Simulation summary

HSE predicts that the Cl_O defect in a-In-Ga-Zn-O with a cation ratio of In:Ga:Zn = 4:2:3 (E_F at the conduction band edge, referenced to half the total energies of Cl₂ and O₂) (remark: a learned potential made the glass; not checked against measurements; some of its traps are shallow in r2SCAN, and may ionise in a larger cell) has a formation energy standard deviation among defect sites, charge -1 of 0.77 eV. HSE06 ΔSCF on r²SCAN+rVV10 geometries predicts that a C atom (in C2H5Zn; bonded to 3 H and C) of the adsorbed product of the step ZnEt2 → ZnEt* + Et* on bare wurtzite ZnO(10-10) surface (θ = 0.75 nm⁻²) (remark: its lab check passed, but had no case like this; the product may have lower forms) has an E_B(C 1s) (adsorbate-free surface E_vac = 0, calibrated to one experimental line) of 290.08 eV.